r2SCAN+rVV10 gives a surface Ti atom (bonded to 5 N, and to Cl of the adsorbate; level with the adsorbate-free surface's top heavy atom; one of 5 alike) beside the adsorbed product of the step WCl5 → WCl4* + Cl* on bare TiN(100) (coverage 0.86 per nm²) (remark: may be in another magnetic state; the product may have lower forms) a shortest Ti–N bond of 2.05 Å, a max. Ti-N bond distance of 2.19 Å and a distance from surface Ti to the bonded Cl atom of the adsorbate of 2.48 Å.